Computed values

dissociation CH₃OH* → CH₃O* + H* on the Mo(110) surface precovered with 1.1 toluene molecules per nm², in-plane cell area 1.75 nm² by harmonic transition-state theory on RPBE//rev-vdW-DF2 → 200 °C forward rate constant, log10(k/s⁻¹) 10.0, 300 °C forward rate constant, log10(k/s⁻¹) 10.4, 400 °C forward rate constant, log10(k/s⁻¹) 10.8, log10 of the site-normalized backward rate constant in s⁻¹ at unit coverages, 300 °C -1.0
amorphous InZnO_x (In/Zn = 2/1), In atom (bonded to 6 O; 3.81 Å from the defect) at an O vacancy holding two H (charge 0; as two H on metals; the missing O was bonded to 4 In; nearest metals In at 1.9 Å, In at 2.1 Å, In at 2.4 Å, In at 2.6 Å and In at 3.4 Å) by HSE06 on r2SCAN geometries (remark: such values missed their lab check, which had only other elements; a learned potential made the glass) → C_Q (e²qQ/h) of ¹¹⁵In 235 MHz
polar orthorhombic HfO₂ (Pca2₁), nearest-neighbor Si_Hf–Y_Hf pair, charge -1, C1 symmetry, atom: the defect's Si, with 4 O as neighbours by r2SCAN → ωE (stiffest axis, all other atoms clamped) 588 cm^-1, single-atom vibrational frequency along the axis of intermediate stiffness with all other atoms frozen 566 cm^-1, single-atom vibrational frequency in the softest direction with all other atoms frozen 475 cm^-1
AlGaSb₂ (P-4m2), Mg_Ga defect, alloy with an ordered atomic arrangement by HSE06 + a hydrogenic model with r2SCAN's band mass (remark: spin-orbit coupling matters here, and is left out; not checked against measurements) → acceptor ionization energy (0/-) 0.02 eV, (0/-) level's depth below the conduction band minimum 1.07 eV